Computed values

magnesium selenide MgSe$_2$ (Pnnm, orthorhombic)
functional: r²SCAN+rVV10
mean LO-phonon energy E$_{LO}$: 37 meV
static dielectric constant ε$_0$ in the Fröhlich polaron model: 9.7

AlBe$_2$AsSe$_2$ (Pmn2$_1$, orthorhombic)
functional: r²SCAN+rVV10
mean LO-phonon energy E$_{LO}$: 59 meV
static dielectric constant ε$_0$ in the Fröhlich polaron model: 8.5

zinc-blende MgSe (F-43m, cubic)
functional: r²SCAN+rVV10
mean LO-phonon energy E$_{LO}$: 43 meV
static dielectric constant ε$_0$ in the Fröhlich polaron model: 6.6

stannite ZnAg$_2$GeS$_4$
functional: DFT (r2SCAN)
mean LO-phonon energy E$_{LO}$: 34 meV
high-frequency dielectric constant ε$_∞$ used in the polaron model: 6.58
static dielectric constant ε$_0$ in the Fröhlich polaron model: 9.4

gallium actinium oxide GaAcO$_3$ (R-3c, rhombohedral)
functional: DFT (r2SCAN)
mean LO-phonon energy E$_{LO}$: 64 meV

NaCaP (Pmc21)
functional: DFT (PBEsol)
mean LO-phonon energy E$_{LO}$: 32 meV